Simulation summary

Task: estimate the HSE06 (partly with r²SCAN force constants) + T-matrix and Boltzmann transport result for Ir on Al's site in wurtzite AlN (space group P63mc) (charge +2, no free-carrier scattering, 1e20 defects/cm³, averaged over directions) (remark: the same calculation in r2SCAN missed its lab check on dopants that give free carriers; from a small supercell, whose images affect the defect strongly).
Answer: κ_L (300 K, defect mass perturbation only) 120 W/mK

Q: What does HSE06 (partly with r²SCAN force constants) + T-matrix and Boltzmann transport give for a Pt atom occupying a Zn lattice site in GaInZnO4 (space group No. 160) (ordered model, charge +2, 2 unpaired electrons, no free-carrier scattering, 1e20 defects/cm³) (remark: the same calculation in r2SCAN missed its lab check on dopants that give free carriers; the defect's scattering is probably a little low; leaves out scattering by the defect's spin or reorientation; the real, disordered material conducts heat much less well)?
A: The phonon thermal conductivity normal to the c-axis at 300 K is 16.9 W/mK and the κ_L ∥ c at 300 K is 13.0 W/mK.

Task: estimate the r²SCAN + T-matrix and Boltzmann transport result for Fe at an interstitial site in bixbyite In2O3 (charge +2, 4 unpaired electrons, no free-carrier scattering, 1e20 defects/cm³) (remark: this method missed its lab check on dopants that give free carriers; the defect's scattering is probably a little low; leaves out scattering by the defect's spin or reorientation; may not be converged in the phonon mesh; rough, as an atom is too loosely held to be harmonic).
Answer: LTC at 300 K with a 20 nm boundary MFP 3.04 W/mK, LTC at 300 K with a 100 nm boundary MFP 4.26 W/mK and LTC at 300 K with a 1000 nm boundary MFP 6.20 W/mK

Q: What does r²SCAN + T-matrix and Boltzmann transport give for substitutional Sb in diamond (C) (neutral, 1 unpaired electron, 1e20 defects/cm³) (remark: this method missed its lab check; leaves out scattering by the defect's spin or reorientation; rough, as its electronic state depends on the k-points; the force constants are rough; sensitive to a small gap between the defect's levels)?
A: The LTC at 300 K with a 20 nm boundary MFP is 58.6 W/mK, the LTC at 300 K with a 100 nm boundary MFP is 145 W/mK and the LTC at 300 K with a 1000 nm boundary MFP is 244 W/mK.